formula & case & theory & ionisation energy of the defect's deepest level with respect to the nearer band edge (HSE06) [eV] \\
\hline
fluorite cerium dioxide & point defect Siᵢ & the study of a defect in HSE06 (with r²SCAN's lattice and size correction) & 0.70 \\